Within DFT-r2SCAN, a substitutional nitrogen atom (N_Ge) in germanium (Ge) (q = -1) is found to have a distance of the nitrogen atom from its nominal lattice position of 0.00 Å.
Within DFT-r2SCAN, nitrogen replacing carbon (N_C) in 4H-carborundum (P6₃mc) (4H host, defect with net charge +1 on the hexagonal carbon lattice site) is found to have a distance of the nitrogen atom from its nominal lattice position of 0.00 Å.
Nitrogen replacing arsenic (N_As) in indium(III) arsenide (InAs) (charge-neutral) was studied in DFT-r2SCAN, where its distance of the nitrogen atom from its nominal lattice position equals 0.00 Å.
Nitrogen replacing arsenic (N_As) in gallium(III) arsenide (GaAs) (charge-neutral) was studied in DFT-r2SCAN, where its distance of the nitrogen atom from its nominal lattice position equals 0.00 Å.